DFT results

- the reaction Si2H6* → SiH3SiH2* + H* on Ru(0001) precovered with 1.9 acac per nm², 1.59 nm² cell, acac: acetylacetonate: harmonic transition-state theory on r2SCAN+rVV10//rev-vdW-DF2 (remark: the same calculation in rev-vdW-DF2 missed its lab check on clean surfaces' barriers; an adsorbate has partly split; an adsorbed state may be short-lived) log10 of the site-normalized backward rate constant in s⁻¹ at unit coverages, 300 °C 11.6
- the reaction Mo(NH)F* → Mo(NH)* + F* on Mo/N-terminated β-Mo2N(001): harmonic transition-state theory on optB88-vdW//rev-vdW-DF2 (remark: the same calculation in rev-vdW-DF2 missed its lab check on barriers; the program warned about an electronic state) log10 of the site-normalized backward rate constant in s⁻¹ at unit coverages, 300 °C 10.7
- reaction (Cp)* → cyclo[CCHCHCHCH]* + H* on Al/Ni-terminated NiAl(110) precovered with 12.8 Al per nm², 0.94 nm² cell: harmonic transition-state theory on optB88-vdW//rev-vdW-DF2 (remark: the same calculation in rev-vdW-DF2 missed its lab check on clean surfaces' barriers) log10 of the site-normalized backward rate constant in s⁻¹ at unit coverages, 300 °C 3.9
- MoOI₂(ads) → MoOI(ads) + I(ads) on Mo(110) at an O precoverage of 10.7 nm⁻², 1.12 nm² cell: harmonic transition-state theory on RPBE//rev-vdW-DF2 (remark: the layer rearranges into a higher form than its reference, and a lower one may exist; the layer has a lower arrangement that the search missed; the barrier may be too high, as the path starts above the reactants' lowest state; no saddle, and the path may rise further) log10 of the site-normalized backward rate constant in s⁻¹ at unit coverages, 300 °C -9.6
- splitting of chemisorbed SiI₂CH₃ into adsorbed SiICH₃ and an iodine adatom on Si-terminated TaSi₂(10-12): harmonic transition-state theory on RPBE//rev-vdW-DF2 (remark: the surface itself rearranges) log10 of the site-normalized backward rate constant in s⁻¹ at unit coverages, 300 °C 10.2
- the reaction Ti(cyclo[CCHCHCHCH])(CH3)2(Cp)* → Ti(CH3)2(Cp)* + cyclo[CCHCHCHCH]* on Si-terminated C54-TiSi2(111): harmonic transition-state theory on rev-vdW-DF2 (remark: this method missed its lab check on barriers; the surface itself rearranges; the path may rise further; only an estimate, as no saddle converged) log10 of the site-normalized backward rate constant in s⁻¹ at unit coverages, 300 °C 7.6
- Al(C₂H₅)₃* + TiF₄* -> Al(C₂H₅)₃F* + TiF₃* on γ-TiAl(110) with Al termination: harmonic transition-state theory on RPBE//rev-vdW-DF2 (remark: may include the slab's own magnetism; a lower minimum than the products' lies just after the saddle; only an estimate, as no saddle converged) log10 of the site-normalized backward rate constant in s⁻¹ at unit coverages, 300 °C 6.2
- Me-amd* + H₂O₂* → HMe-amd* + OOH* on the Cu(111) surface, HMe-amd: N,N'-dimethylacetamidine, Me-amd: N,N'-dimethylacetamidinate: harmonic transition-state theory on r2SCAN+rVV10//rev-vdW-DF2 (remark: the same calculation in rev-vdW-DF2 missed its lab check on barriers) log10 of the site-normalized backward rate constant in s⁻¹ at unit coverages, 300 °C 12.0
- reaction Al(N(CH3)2)* + H* → Al* + HN(CH3)2* on Al-terminated Al3Ta(110): harmonic transition-state theory on r2SCAN+rVV10//rev-vdW-DF2 (remark: the same calculation in rev-vdW-DF2 missed its lab check on barriers) log10 of the site-normalized backward rate constant in s⁻¹ at unit coverages, 300 °C 1.9
- O₂* → 2 O* on the Si-terminated (10-12) surface of NbSi₂: harmonic transition-state theory on r2SCAN+rVV10//rev-vdW-DF2 (remark: the same calculation in rev-vdW-DF2 missed its lab check on barriers; the surface itself rearranges; it probably has a faster way to split; no saddle, as the path falls straight to the products) log10 of the site-normalized backward rate constant in s⁻¹ at unit coverages, 300 °C -33.5
- reaction Co(tmeda)Cl* + Al(CH3)2Cl2* → Co(tmeda)(CH3)Cl* + Al(CH3)Cl2* on Al/Co-terminated CoAl(110), tmeda: tetramethylethylenediamine: harmonic transition-state theory on RPBE//rev-vdW-DF2 (remark: the barrier may be far too high, as the path may not begin at the reactant's lowest pose; only an estimate, as no saddle converged) log10 of the site-normalized backward rate constant in s⁻¹ at unit coverages, 300 °C -5.0
- the reaction SiHI* → SiI* + H* on Ni-terminated δ-Ni2Si(100) (axes b < a < c): harmonic transition-state theory on r2SCAN+rVV10//rev-vdW-DF2 (remark: the same calculation in rev-vdW-DF2 missed its lab check on barriers; a bond is so stretched that an adsorbate may be little more than its pieces) log10 of the site-normalized backward rate constant in s⁻¹ at unit coverages, 300 °C 11.8
- reaction IrCl(CO)₃* + AlI₃* → Ir(CO)₃* + AlClI₃* on the Al/Ir-terminated IrAl(110) surface: harmonic transition-state theory on RPBE//rev-vdW-DF2 (remark: a bond is so stretched that an adsorbate may be little more than its pieces; the barrier may be far too high, as the path may not begin at the reactant's lowest pose; only an estimate, as no saddle converged) log10 of the site-normalized backward rate constant in s⁻¹ at unit coverages, 300 °C -2.9
- elementary step SiHBr* + * → SiBr* + H* on tetragonal WSi₂(112) with Si termination: harmonic transition-state theory on rev-vdW-DF2 (remark: this method missed its lab check on barriers; the barrier may be too low, as DFT didn't follow the whole path) log10 of the site-normalized backward rate constant in s⁻¹ at unit coverages, 300 °C 6.6
- dissociation of adsorbed SiIOC(CH₃)(CHC(CH₃)(O)) into adsorbed SiOC(CH₃)(CHC(CH₃)(O)) and an adsorbed I atom on the Co/Si-terminated (100) surface of CoSi: harmonic transition-state theory on rev-vdW-DF2 (remark: this method missed its lab check on barriers) log10 of the site-normalized backward rate constant in s⁻¹ at unit coverages, 300 °C 8.6
- reaction of Al(N(CH₃)₂)3* with RuCl₄* to form Al(N(CH₃)₂)3Cl* and RuCl₃* on Al-terminated RuAl(100): harmonic transition-state theory on r2SCAN+rVV10//rev-vdW-DF2 (remark: the same calculation in rev-vdW-DF2 missed its lab check on barriers; a bond is so stretched that an adsorbate may be little more than its pieces; the barrier may be too low, as DFT didn't follow the whole path; only an estimate, as no saddle converged) log10 of the site-normalized backward rate constant in s⁻¹ at unit coverages, 300 °C 7.2
- the reaction SiI3OC(CH3)(CHC(CH3)(O))* → SiI2OC(CH3)(CHC(CH3)(O))* + I* on Si-terminated NiSi2(111): harmonic transition-state theory on RPBE//rev-vdW-DF2 log10 of the site-normalized backward rate constant in s⁻¹ at unit coverages, 300 °C -0.9, log10 of the reaction probability per gas-surface collision at 300 °C -10.8
- the reaction MoO2Cl2* → MoO2Cl* + Cl* on Si-terminated tetragonal MoSi2(112) precovered with 12.1 O per nm², 1.24 nm² cell: harmonic transition-state theory on rev-vdW-DF2 (remark: this method missed its lab check on clean surfaces' barriers; the surface itself rearranges; the layer rearranges into a higher form than its reference, and a lower one may exist; the layer has a lower arrangement that the search missed; the saddle has no imaginary mode on a rigid slab; may include a further rebuilding of the surface; DFT didn't follow the whole path) log10 of the site-normalized backward rate constant in s⁻¹ at unit coverages, 300 °C -5.0
- reaction Ir(C2H4)(Cp)* → Ir(C2H4)* + (Cp)* on Ir(211): harmonic transition-state theory on RPBE//rev-vdW-DF2 (remark: no saddle, as the path falls straight to the products) log10 of the site-normalized backward rate constant in s⁻¹ at unit coverages, 300 °C 0.8
- SiHI₃* → SiHI₂* + I* on Ni/Si-terminated NiSi(111): harmonic transition-state theory on RPBE//rev-vdW-DF2 (remark: the saddle is mainly another motion than the bond's breaking; further bonds break past the saddle) log10 of the site-normalized backward rate constant in s⁻¹ at unit coverages, 300 °C -1.2, log10 of the reaction probability per gas-surface collision at 300 °C -8.6
- AlH₂I* → AlH₂* + I* on Al/Rh-terminated RhAl(110): harmonic transition-state theory on rev-vdW-DF2 (remark: this method missed its lab check on barriers; the barrier may be far too high, as the path may not begin at the reactant's lowest pose; the saddle is mainly another motion than the bond's breaking) log10 of the site-normalized backward rate constant in s⁻¹ at unit coverages, 300 °C 5.0, log10 of the reaction probability per gas-surface collision at 300 °C 0.0
- cleavage of SiICH₂CHCH₂* into CH₂CHCH₂* and SiI* on IrSi(011) terminated by Si (axis convention b < a < c): harmonic transition-state theory on RPBE//rev-vdW-DF2 (remark: an adsorbate has partly split) log10 of the site-normalized backward rate constant in s⁻¹ at unit coverages, 300 °C 6.1
- O* + HI* → I* + OH* on Rh(111): harmonic transition-state theory on optB88-vdW//rev-vdW-DF2 (remark: the same calculation in rev-vdW-DF2 missed its lab check on barriers) log10 of the site-normalized backward rate constant in s⁻¹ at unit coverages, 300 °C -0.6
- reaction Sc(CH3CH(CH2)CH3)Cp2* → Sc(CH3C(CH2)CH3)Cp2* + H* on Al/Sc-terminated Al3Sc(111): harmonic transition-state theory on optB88-vdW//rev-vdW-DF2 (remark: the same calculation in rev-vdW-DF2 missed its lab check on barriers) log10 of the site-normalized backward rate constant in s⁻¹ at unit coverages, 300 °C 8.4
- the reaction AlClI3* → AlClI2* + I* on Al-terminated Al3Ti(110): harmonic transition-state theory on rev-vdW-DF2 (remark: this method missed its lab check on barriers; further bonds break past the saddle) log10 of the site-normalized backward rate constant in s⁻¹ at unit coverages, 300 °C 5.8
- elementary step SiH₂OH* + * → SiHOH* + H* on W(110): harmonic transition-state theory on rev-vdW-DF2 (remark: this method missed its lab check on barriers) log10 of the site-normalized backward rate constant in s⁻¹ at unit coverages, 300 °C 9.1
- COH* → OH* + C* on Ru/Si-terminated RuSi(110) (CsCl structure): harmonic transition-state theory on r2SCAN+rVV10//rev-vdW-DF2 (remark: the same calculation in rev-vdW-DF2 missed its lab check on barriers; the surface itself rearranges; a lower minimum than the products' lies just after the saddle) log10 of the site-normalized backward rate constant in s⁻¹ at unit coverages, 300 °C -0.6
- surface reaction CH₂CHCC* → CHCHCC* + H* on the Si-terminated PtSi(011) surface (axes b < a < c): harmonic transition-state theory on r2SCAN+rVV10//rev-vdW-DF2 (remark: the same calculation in rev-vdW-DF2 missed its lab check on barriers) log10 of the site-normalized backward rate constant in s⁻¹ at unit coverages, 300 °C -0.1